Crystal & Space group & Method & Cell volume per atom [A^3/atom] \\
\hline
monoclinic KTiCd5 & P21/m & DFT-r2SCAN & 28.2 \\
Sc2Rh & P4/mmm & DFT-r2SCAN & 19.4 \\
tetragonal V4O5 & I4/m & r2SCAN+U & 10.1 \\
trigonal NiHfTe4 & P-3m1 & r2SCAN+rVV10 & 26.5 \\